1. SrCuAs [I4_1md, #109]: HSE06 calculated smallest valence-to-conduction band separation at the same k-point 0.81 eV, calculated energy gap including spin-orbit interaction 0.59 eV, calculated min. direct gap (incl. SOC) 0.80 eV
2. ScSb3S6 [P21/m]: r²SCAN+rVV10 me* 0.68 m0
3. Ca10Si3O12(SO4)3F2 [P-6]: r²SCAN shifted to the HSE06 gap n(0) 1.66, high-frequency dielectric constant 2.76, refractive index at a wavelength of 589 nm 1.68, long-wavelength birefringence 0.009, double refraction for 589 nm light 0.010, constringence 68
4. ScAu6In [C2/m, #12]: r2SCAN resistivity × MFP, worst axis 21.1 ×10⁻¹⁶ Ω m²
5. Rh2GeP [P2_1/c, #14]: r2SCAN V/N 14.4 Å3/atom
6. MnRhAsO [P4/nmm, #129]: r²SCAN+rVV10 V/N 17.1 Å3/atom
7. ScPdGe [Pnma, #62]: r2SCAN σ_abs/V for a small spherical nanoparticle in water at λ = 400–700 nm 16 μm²/μm³, σ_abs/V for a small spherical nanoparticle in water at λ = 700–1350 nm 5.6 μm²/μm³
8. C6H12N2O4Pd [P-1, #2]: r²SCAN+rVV10 hole band mass in a direction inclined at 4° to [100] 33 m0, hole mass 6° off the (010) normal 37 m0
9. Hg2VO3(PO4) [Cm, #8]: r2SCAN mh* at 24° from [101] 0.83 m0, hole eff. mass (b direction) 1.3 m0, effective hole mass mh parallel to [10−1] 6.8 m0
10. ordered Ni3Ga0.5Al0.5 [P4/mmm, #123]: r2SCAN V/N 11.0 Å3/atom
11. K2EuIO6 [Fm-3m, #225]: r2SCAN net spin moment 0.60 μB per atom
12. defect chalcopyrite ZnGa2S4 [I-4]: GW (G0W0 from r²SCAN) calculated smallest valence-to-conduction band separation at the same k-point 3.99 eV, quasi-particle pole strength at the valence band top 0.78, Z(CBM) 0.81, calculated energy gap including spin-orbit interaction 3.96 eV, calculated min. direct gap (incl. SOC) 3.96 eV
13. FrK2Au3Sb2 [R-3m, #166]: r²SCAN+rVV10 calculated smallest valence-to-conduction band separation at the same k-point 1.20 eV, calculated energy gap including spin-orbit interaction 0.98 eV, calculated min. direct gap (incl. SOC) 0.98 eV
14. Ni6Cu2Ga [P4_2/mnm, #136]: r2SCAN average Bader volume per Ni atom 11.0 Å3, average Bader volume per Cu atom 10.7 Å3, average Bader volume per Ga atom 11.2 Å3
15. FePd4 [I4/m, #87]: r2SCAN C16 -25.6 GPa
16. BaAg2RuF8 [P2/m]: r2SCAN distance to the convex hull 63 meV atom⁻¹, cohesive energy 4.03 eV/atom, theoretical density 5.33 g/cm³
17. NaLaP2O7 [Pnma, #62]: r2SCAN density of states effective mass for electrons 21 m0, effective density of states in the conduction band at 300 K 2.3e+21 cm⁻³, energy difference between the first and second conduction bands 0.00 eV, effective mass of holes 3.5 m0, density of states effective mass of holes 8.7 m0, hole effective density of states (Nv) at 300 K 6.4e+20 cm⁻³
18. Gd3Rh2Cd3 [P-62m, #189]: r2SCAN Js 1.44 T, electron spin polarisation at εF 8 %
19. Sc4Cu2AuAl [R-3m, #166]: r2SCAN (remark: metallic, and in good metals electrons carry most of the heat) B/G 2.39, speed of longitudinal sound waves 4.97 km/s, transverse elastic wave velocity vt 2.58 km/s, average sound velocity 2.88 km/s, Debye temperature θD 326 K, minimum lattice contribution to the thermal conductivity 0.81 W/(m·K)
20. Sr2NiSbO6 [C2/m, #12]: r²SCAN+U formation energy -2.20 eV/atom
21. NaBaP3O9·3H2O [P-1, #2]: r2SCAN hole mass 6° off the bc-plane normal 17 m0, mh* at 9° from [011] 37 m0
22. PbPmInBr6 [P-31c, #163]: r²SCAN+rVV10 closest Pm–Br contact distance 2.88 Å, closest Pb–Br contact distance 3.02 Å, closest In–Br contact distance 3.24 Å
23. La6Ga11NbO28 [C2, #5]: r2SCAN closest Ga–O contact distance 1.80 Å, closest Nb–O contact distance 1.99 Å, closest La–O contact distance 2.38 Å
24. KPbBiCl6 [P-31c, #163]: r²SCAN+rVV10 closest Bi–Cl contact distance 2.72 Å, closest Pb–Cl contact distance 2.89 Å, closest K–Cl contact distance 3.10 Å